crystal & symmetry & case & expt. & method & remark & result \\
\hline
BaGaSnSb$_{3}$ & P2$_{1}$/m & (010) surface, film thickness 9.0 Å & - & DFT-r2SCAN & doubtful: it includes the strain energy of another functional's geometry & surface energy σ 0.4 J/m^2 \\
Cu$_{2}$B$_{2}$SSe$_{3}$ & C2 & As-on-S substitution, on 1 of 4 sublattice sites & - & PET-OMat-S (machine-learned potential) & - & energy of substitution 1.1 eV \\
Co$_{4}$Hf$_{2}$Si$_{3}$Ge & Amm2 & - & - & DFT-HSE06 & - & electronic density of states near the Fermi level (within about 0.4 eV) 0.297 states/eV per atom; ΔH$_{mix}$ relative to Co$_{2}$HfSi$_{2}$ (I4/mmm) and Co$_{2}$HfGe$_{2}$ (I4/mmm) 0.931 meV/atom \\
Na3Sr2CaSb2Bi & Amm2 & neutral Sr-on-Ca antisite, 36-atom cell & - & DFT-r2SCAN & - & computed widest band gap in the vicinity of the Fermi level 1.185 eV; computed HOMO-LUMO energy gap ΔE$_{HL}$ 1.185 eV \\
ordered Ta$_{0.25}$Nb$_{0.75}$Al$_{3}$ & P2/m & Ge-on-Al substitution (site 1 of 6), on 1 of 24 sublattice sites & - & optB86b-vdW & - & electronic density of states near the Fermi level (within about 0.4 eV) 0.215 states/eV per atom \\
La2Pt4Al3Sn & P-4m2 & neutral La-on-Al antisite (4-fold site), 30-atom cell & - & BEEF-vdW & - & electronic density of states near the Fermi level (within about 0.4 eV) 0.602 states/eV per atom \\
ThZr2O6 & C2/m & - & - & DFT-r2SCAN & - & electron band mass 1.70 m_0 \\
famatinite (Cu$_{3}$SbS$_{4}$) & - & Ta-on-Cu substitution (site 1 of 2), on 1 of 12 sublattice sites & - & DFT-HSE06 & doubtful: it includes the strain energy of another functional's geometry & energy of substitution -0.2 eV \\
Cu$_{4}$MnSe$_{4}$ & I$\bar{4}$2m & (001) surface, film thickness 16.7 Å & - & DFT-r2SCAN & - & surface energy σ 0.7 J/m^2 \\
Ag$_{3}$SbTe$_{4}$ & Pmn2$_{1}$ & Hf-on-Sb substitution, on 1 of 4 sublattice sites & - & r²SCAN+D3(BJ) & - & energy of substitution -1.9 eV \\
hexagonal close-packed Ba & - & (0001) surface, film thickness 7.1 Å & Ba (bcc, Im-3m): work function 2.5 eV (photoelectric) & r²SCAN+D3(BJ) & - & workfunction 2.3 eV \\
scheelite ScVO$_{4}$ & - & neutral vanadium-site vacancy, supercell of 24 atoms & - & optB88-vdW & - & net spin magnetic moment per cell 5 μ_B; maximum local spin moment 0.969 μ_B \\
Nb4Mo & I4/m & (110) surface, 5.1 Å film & - & DFT-PBEsol & - & computed band-gap energy 0.0 eV \\
Hf$_{5}$ZrFeAs$_{2}$ & Amm2 & - & - & DFT-r2SCAN & - & polycrystalline shear wave velocity 2.611 km/s; Debye temperature Θ$_{D}$ from the average sound velocity 325.4 K \\
In$_{2}$Al$_{2}$BAs$_{2}$P$_{3}$ & Cm & - & - & PET-OMat-S+D3(BJ) (machine-learned potential) & - & formation energy -0.2 eV per atom \\
SrCuNiF6 & C2 & (100) surface, 8.1 Å film & - & HISS & - & maximum local spin moment 1.806 μ_B \\
La$_{2}$HfO$_{5}$ & Cmcm & Y-on-La substitution, on 1 of 8 sublattice sites & - & DFT-HSE06 & - & computed widest band gap in the vicinity of the Fermi level 5.138 eV; computed HOMO-LUMO energy gap ΔE$_{HL}$ 5.138 eV \\
Cu$_{8}$In & I4/mmm & (100) surface, film thickness 11.6 Å & - & DFT-r2SCAN & - & workfunction 4.4 eV \\
Pd$_{5}$InSe & P4/mmm & - & - & DFT-PBEsol & - & electronic density of states near the Fermi level (within about 0.4 eV) 0.424 states/eV per atom \\
IrGaGe$_{2}$ & Cmcm & (110) surface, film thickness 7.1 Å & - & DFT-PBEsol & - & workfunction 4.5 eV \\
Ag3In & Pmmn & (100) surface, 7.1 Å film & - & OFR2 & doubtful: it includes the strain energy of another functional's geometry & surface energy σ 0.9 J/m^2 \\
L10 VRh & - & (101) surface, film thickness 4.3 Å & - & DFT-PBEsol & doubtful: the cells may differ in a second way, such as a distortion that only some of them made, so their differences needn't come from the stated change & electronic density of states near the Fermi level (within about 0.2 eV) 1.706 states/eV per atom \\
KRuTeO6 & P312 & (11-20) surface, 5.2 Å film & - & DFT-r2SCAN & not the ground state & E$_{vac}$ − E$_{CBM}$ 4.0 eV \\
LaLuO$_{3}$ & R$\bar{3}$ & (10$\bar{1}$1) surface, film thickness 9.6 Å & - & MACE-MPA-0 (machine-learned potential) & - & surface energy σ 1.3 J/m^2 \\